Computed values

[r²SCAN ΔSCF on r²SCAN+rVV10 geometries] (2×2)-O/Ru(0001) (0.25 ML, hcp hollow), C atom (bonded to 3 H and N; 1.5 Å above the adsorbate-free surface's top heavy atom) of intact adsorbed Sn(NMe2)4, 0.99 nm⁻² coverage (remark: not checked against measurements; at best metastable, as a reacted form is lower; a bond of the surface opens): core-level C 1s binding-energy shift (relative to C bonded to 3 H and N in gaseous Sn(NMe2)4, after adding the adsorbate-free surface's work function) = -1.08 eV, initial-state part of the C 1s shift (relative to C bonded to 3 H and N in gaseous Sn(NMe2)4, after adding the adsorbate-free surface's work function) = 1.46 eV, final-state (screening) part of the C 1s shift (relative to C bonded to 3 H and N in gaseous Sn(NMe2)4, after adding the adsorbate-free surface's work function) = -2.54 eV